Calculated properties

* FeVO4 (I41md, No. 109): r²SCAN maximal altermagnetic spin-splitting energy 0.81 eV, average altermagnetic (AM) splitting of opposite-spin bands 0.162 eV, energy of the lowest non-altermagnetic order relative to the lowest altermagnetic order 32.8 meV per magnetic atom
* LiFeO2 (Pnnm, No. 58): r²SCAN+U maximal altermagnetic spin-splitting energy 0.62 eV, average altermagnetic (AM) splitting of opposite-spin bands 0.135 eV, energy of the lowest non-altermagnetic order relative to the lowest altermagnetic order 84.5 meV per magnetic atom
* Na2Mn2OSe2 (I4/mmm): r²SCAN maximal altermagnetic spin-splitting energy 1.30 eV, average altermagnetic (AM) splitting of opposite-spin bands 0.562 eV, energy of the lowest non-altermagnetic order relative to the lowest altermagnetic order 0.3 meV per magnetic atom
* Ni(OH)2 (Cm, No. 8): r²SCAN+U+rVV10 maximal altermagnetic spin-splitting energy 0.67 eV, average altermagnetic (AM) splitting of opposite-spin bands 0.073 eV, energy of the lowest non-altermagnetic order relative to the lowest altermagnetic order 3.9 meV per magnetic atom